Task: estimate the GGA-PBEsol result for the (010) surface of SrCO3 (P21/m) (5.1 Å film).
Answer: IP 6.32 eV